{"compound": "elementary step CH₂CHCHC* + * → CHCHCHC* + H* on Rh(100)", "method": "harmonic transition-state theory on r2SCAN+rVV10//rev-vdW-DF2", "remark": "the same calculation in rev-vdW-DF2 missed its lab check on barriers", "log10 of the forward rate coefficient in s⁻¹ at 200 °C": 10.4, "log10 of the forward rate coefficient in s⁻¹ at 300 °C": 10.9, "log10 of the forward rate coefficient in s⁻¹ at 400 °C": 11.2, "common logarithm of the rate constant of the back reaction in s⁻¹ per site, at 300 °C and unit coverages": 7.8}
{"compound": "conversion of surface-bound cyclo[C(CH₂O)CHCHCHCH] to cyclo[C(CHO)CHCHCHCH] by O adatoms, with OH* as co-product, on Ir(100)", "method": "harmonic transition-state theory on r2SCAN+rVV10//rev-vdW-DF2", "remark": "the same calculation in rev-vdW-DF2 missed its lab check on barriers", "base-10 logarithm of the per-site forward rate constant in s⁻¹ at 200 °C and unit coverages": -0.2, "base-10 logarithm of the per-site forward rate constant in s⁻¹ at 300 °C and unit coverages": 2.2, "base-10 logarithm of the per-site forward rate constant in s⁻¹ at 400 °C and unit coverages": 3.8, "common logarithm of the rate constant of the back reaction in s⁻¹ per site, at 300 °C and unit coverages": 0.4}